Computed values

Calculations on a surface In atom (bonded to 3 As, and to 2 O of the adsorbate; 2.4 Å below the adsorbate-free surface's top heavy atom) beside intact adsorbed RuO4 on clean In$_{0.5}$Ga$_{0.5}$As(110) (at a coverage of 0.69/nm²) with r2SCAN ΔSCF on r2SCAN+rVV10 geometries (remark: its lab check passed, but had no case like this; the alloy is an ordered stand-in; its calibration, in a metal, may not carry over; a bond of the surface opens) yield an In 3d5/2 binding energy (referenced to the vacuum level of the adsorbate-free surface, calibrated to one measured line) of 449.02 eV.
Calculations on an In atom (bonded to 3 Br, and to O of the surface) of intact adsorbed InBr3 on α-cristobalite SiO2(101) with 4.9 single silanols per nm² (coverage 0.61 per nm²) with r2SCAN ΔSCF on r2SCAN+rVV10 geometries (remark: its lab check passed, but had no case like this; its calibration, in a metal, may not carry over) yield an In 3d5/2 binding energy (referenced to the vacuum level of the adsorbate-free surface, calibrated to one measured line) of 451.66 eV.
With HSE06 ΔSCF on r2SCAN+rVV10 geometries, we obtain for a surface In atom (bonded to 3 As, and to N of the adsorbate; 0.3 Å below the adsorbate-free surface's top heavy atom; one of 2 alike) beside the adsorbed product of the step N2H4 → NHNH2* + H* (N2H4 dissociates at a bond to H) on clean InAs(110) (at a coverage of 0.64/nm²) (remark: its lab check passed, but had no case like this; its calibration, in a metal, may not carry over; the product may have lower forms) an In 3d5/2 binding energy (referenced to the vacuum level of the adsorbate-free surface, calibrated to one measured line) of 448.94 eV.
Calculations on an In atom (in C10H14InO4; bonded to 4 O, and to 2 O of the surface) of the adsorbed product of the step O-H* + In(acac)3 → O-In(acac)2* + Hacac on (0001)-oriented wurtzite-phase ZnO, surface-hydroxylated to 5.6 bridging OH groups/nm² (at a coverage of 0.92/nm²) with PBEsol ΔSCF on r2SCAN+rVV10 geometries (remark: its lab check passed, but had no case like this; the slab has an unscreened polarization field; the slab's own field lowers the top's lines by roughly 0.2 eV against the substrate's; its calibration, in a metal, may not carry over; the product may have lower forms) yield an In 3d5/2 binding energy (referenced to the vacuum level of the adsorbate-free surface, calibrated to one measured line) of 447.66 eV.
With PBEsol ΔSCF on r2SCAN+rVV10 geometries, we obtain for a surface In atom (bonded to 5 O; 1.5 Å below the adsorbate-free surface's top heavy atom) beside the adsorbed product of the step O-H* + GaMe3 → O-GaMe2* + CH4 on hydroxylated bixbyite In$_2$O$_3$(111) substrate with 3.4 × 10¹⁴ bridging OH groups/cm² (at a coverage of 0.56/nm²) (remark: its lab check passed, but had no case like this; its calibration, in a metal, may not carry over; the product may have lower forms) an In 3d5/2 binding energy (referenced to the vacuum level of the adsorbate-free surface, calibrated to one measured line) of 448.67 eV.
With r2SCAN ΔSCF on r2SCAN+rVV10 geometries, we obtain for an In atom (in C2H6In; bonded to 2 C, and to 2 O of the surface) of the adsorbed product of the step O-H* + InMe3 → O-InMe2* + CH4 on hydroxylated hexagonal La$_2$O$_3$(0001) with a surface OH concentration of 10.0 × 10¹⁴ cm⁻² (at a coverage of 0.83/nm²) (remark: its lab check passed, but had no case like this; one of several forms of this termination; the surface is metastable, as it has a lower form; its calibration, in a metal, may not carry over; the product may have lower forms; a little less sure, as it converged slowly) an In 3d5/2 binding energy (referenced to the vacuum level of the adsorbate-free surface, calibrated to one measured line) of 448.19 eV.
Calculations on an In atom (in C2H6In; bonded to 2 C, and to Si of the surface) of the adsorbed product of the step Si-H* + InMe3 → Si-InMe2* + CH4 on (2×1)-reconstructed Si$_{0.5}$Ge$_{0.5}$(100) with each dimer atom capped by a single H (at a coverage of 0.82/nm²) with HSE06 ΔSCF on r2SCAN+rVV10 geometries (remark: its lab check passed, but had no case like this; one random arrangement of the alloy; its calibration, in a metal, may not carry over; the product may have lower forms) yield an In 3d5/2 binding energy (referenced to the vacuum level of the adsorbate-free surface, calibrated to one measured line) of 449.17 eV.
With r2SCAN ΔSCF on r2SCAN+rVV10 geometries, we obtain for a surface In atom (bonded to 3 P, and to 2 F of the adsorbate; 2.4 Å below the adsorbate-free surface's top heavy atom) beside reacted ClF3 (split into Cl (on In and P), 2 × F (on In) and F (on P)) on bare InP(110) (coverage 0.68 per nm²) (remark: its lab check passed, but had no case like this; its calibration, in a metal, may not carry over; other products may be lower) an In 3d5/2 binding energy (referenced to the vacuum level of the adsorbate-free surface, calibrated to one measured line) of 449.42 eV.